Computed values

HSE run on Pd5S5O3 (Cm, no. 8) finished: calculated energy band gap = 0.00 eV
r2SCAN+D3(BJ) run on Hf3Se4Te2 (C2/m, no. 12), at 1.5 gigapascals finished: a-axis length = 14.30 Å, b-axis lattice constant = 3.791 Å, lattice constant c = 8.975 Å, density = 7.846 g/cc, average nearest-neighbor distance ⟨dNN⟩ = 2.696 Å, minimum first-shell distance around Te = 2.855 Å